Task: estimate the DFT-HSE06 result for Ca$_2$NH (space group No. 227).
Answer: calculated maximum gap around the Fermi energy 2.445 eV and calculated energy gap between occupied and unoccupied states 2.445 eV

Task: estimate the DFT-HSE06 result for Ca5Mg4Al (space group P4/mmm) (remark: doubtful: it includes the strain energy of another functional's geometry).
Answer: enthalpy of formation -0.1 eV atom⁻¹

Q: What does SevenNet-0 (machine-learned potential) give for a neutral Zr vacancy (14-fold site) in Zr4PtCu (space group P4/mmm) (24-atom cell, from the pure elements)?
A: The E$_f$ is 2.3 eV.

Task: estimate the MS-B86bl result for Au incorporated on the W sublattice (AuW) in WO$_3$ (space group No. 221) (1 in 8) (remark: doubtful).
Answer: total magnetization of the cell 0.329 μ_B and largest atomic spin magnetic moment 0.022 μ_B

Q: What does DFT-PBEsol give for Sn incorporated on the Al sublattice (SnAl) in Nb$_4$Al$_3$ (space group No. 65) (1 in 12)?
A: The density of states N(E) averaged over approximately E$_F$ ± 0.4 eV is 0.821 states/eV per atom.

Task: estimate the HISS result for Ba$_2$RhNi (space group No. 160).
Answer: density of states N(E) averaged over approximately E$_F$ ± 0.2 eV 0.451 states/eV per atom, spin polarisation in the vicinity of the Fermi level -51.66 % and largest atomic spin magnetic moment 0.672 μ_B

Task: estimate the PBEsol+DMFT result for the (0001) surface of FeCo4 (space group P-3m1) (20.2 Å film).
Answer: largest local d moment surviving at long times in the paramagnet 1.170 μ_B, largest instantaneous d-shell magnetic moment 2.142 μ_B and mass enhancement factor 2.200

Task: estimate the DFT-PBEsol result for vanadium incorporated on the Ti sublattice in Sc$_2$TiInO (space group No. 123) (1 in 6).
Answer: density of states N(E) averaged over approximately E$_F$ ± 0.4 eV 0.765 states/eV per atom, spin polarisation in the vicinity of the Fermi level -3.20 %, total magnetization of the cell 0.632 μ_B and largest atomic spin magnetic moment 1.247 μ_B

Task: estimate the DFT-HSE06 result for a (001)-oriented surface of Pt$_2$NiCu$_3$ (space group No. 141) (22.0 Å film).
Answer: density of states N(E) averaged over approximately E$_F$ ± 0.2 eV 0.359 states/eV per atom

Q: What does DFT-PBEsol give for Pb8Sn2S5Se5 (space group P-1)?
A: The calculated energy gap between occupied and unoccupied states is 0.000 eV.

Q: What does DFT-HSE06 give for ZrInSb$_2$ (space group No. 38)?
A: The calculated band gap is 0.0 eV.

Q: What does DFT-HSE06 give for Ru$_2$AgCu$_3$ (space group No. 38)?
A: The calculated band gap is 0.0 eV.

Q: What does DFT-PBEsol give for the (11-20) surface of Ca2RhAl (space group R3m) (4.2 Å film)?
A: The vacuum work function is 2.8 eV.

Task: estimate the DFT-r2SCAN result for In substituting for Zr in ZrSiC2 (space group P3m1) (1 in 9).
Answer: substitution energy E$_{sub}$ 3.0 eV

Q: What does DFT-r2SCAN give for Pt incorporated on the Ag sublattice (PtAg) in PdAg$_3$ (space group No. 194) (1 in 18)?
A: The lattice parameter along the a axis is 5.713 angstrom, the lattice constant c is 4.684 angstrom, the average distance from the dopant site to its 12 nearest neighbors is 2.844 angstrom and the change in average atomic volume is -0.592 %.

Q: What does HSEsol give for a 2D form of InGaS$_2$Se (space group No. 36) (1 layer)?
A: The E$_{vac}$ − E$_{CBM}$ is 4.3 eV.

Q: What does PBEsol+DMFT give for a (100)-oriented surface of Fe$_3$S (space group No. 82) (8.9 Å film)?
A: The calculated band gap is 0.0 eV.

Task: estimate the HLE17 result for a neutral Tb-site vacancy (VTb) in NaTbS$_2$ (space group No. 166) (28-atom cell) (remark: doubtful).
Answer: total magnetization of the cell 38.86 μ_B and largest atomic spin magnetic moment 5.514 μ_B

Q: What does DFT-r2SCAN give for a (101)-oriented surface of Ti$_4$Fe$_5$Ga (space group No. 123) (11.4 Å film) (remark: doubtful)?
A: The vacuum work function is 3.8 eV.

Q: What does DFT-r2SCAN give for Ge incorporated on the Nb sublattice (GeNb) in cubic BaNbO$_3$ (1 in 8) (remark: doubtful)?
A: The density of states N(E) averaged over approximately E$_F$ ± 0.4 eV is 0.269 states/eV per atom.

Task: estimate the vdW-DF-cx result for a (010)-oriented surface of CaLaAgTe$_3$ (space group No. 11) (4.3 Å film).
Answer: calculated minimum direct band gap 1.827 eV

Q: What does DFT-r2SCAN give for FePtCo$_2$Mn$_8$ (space group No. 6)?
A: The total magnetic moment per atom is 3.1 Bohr magnetons per atom.

Q: What does PET-OMat-S (machine-learned potential) give for TiTaMo$_4$ (space group No. 65)?
A: The modulus of rigidity (Hill average) is 79.80 GPa, the isotropic Young's modulus in the Voigt–Reuss–Hill (VRH) scheme is 213.1 GPa, the Poisson's ratio (Voigt–Reuss–Hill average) is 0.335, the longitudinal sound speed in the polycrystalline material is 5.536 km/s, the transverse wave speed c$_T$ in a polycrystalline solid is 2.757 km/s and the θ$_D$^el is 364.4 K.

Q: What does AM05 give for B2 PdAl (space group No. 221) (remark: doubtful)?
A: The density of states N(E) averaged over approximately E$_F$ ± 0.4 eV is 0.341 states/eV per atom.

Task: estimate the TPSS result for Ti$_3$TaS$_2$Te$_5$Se (space group No. 6).
Answer: calculated band gap 0.0 eV

Q: What does r2SCAN+D3(BJ) give for a 2D form of MgAu$_2$F$_8$ (space group No. 12) (1 layer)?
A: The cleaving energy is 0.3 J/m².

Q: What does DFT-r2SCAN give for a neutral Cs-site vacancy (VCs) in CsLaSTe (space group No. 160) (28-atom cell) (remark: doubtful: the moment doesn't fit the electron count, so bands are partly filled on this k-mesh)?
A: The calculated maximum gap around the Fermi energy is 2.099 eV and the calculated energy gap between occupied and unoccupied states is 0.000 eV.

Task: estimate the DFT (LDA) result for Te incorporated on the S sublattice (TeS) (site 4 of 4) in AgS$_2$ (space group No. 9) (1 in 24) (remark: doubtful: it includes the strain energy of another functional's geometry).
Answer: substitution energy E$_{sub}$ 0.6 eV

Q: What does r2SCAN+SOC give for a (010)-oriented surface of IrIn (space group No. 12) (4.4 Å film)?
A: The calculated band gap is 0.0 eV.

Q: What does mBEEF give for a neutral Zr-site vacancy (VZr) in a sheet of Hf$_2$ZrS$_4$Se$_2$ (36-atom cell)?
A: The vacuum work function is 6.8 eV.

Task: estimate the DFT-r2SCAN result for Fe incorporated on the Ti sublattice (FeTi) in Zn$_2$TiO$_4$ (space group No. 95) (1 in 4).
Answer: lattice parameter along the a axis 5.986 angstrom, lattice constant c 8.345 angstrom, average distance from the dopant site to its 6 nearest neighbors 1.906 angstrom and change in average atomic volume -1.465 %

Q: What does HISS give for the (100) surface of Cd2SnSiP4 (space group I-4) (8.6 Å film)?
A: The calculated minimum direct band gap is 1.764 eV.